Simulation summary

TaAlBa₂O₆ in P4/mmm, #123, neutral missing O atom (next to 1 Al and 1 Ta), 40-atom cell, from the pure elements
functional: DFT-LDA
remark: doubtful: it includes the strain energy of another functional's geometry
formation energy: 6.6 eV

InScN₂ in Amm2, #38, neutral missing In atom (site 3 of 3), 24-atom cell, from the pure elements
functional: WC
remark: doubtful: it includes the strain energy of another functional's geometry
formation energy: 4.7 eV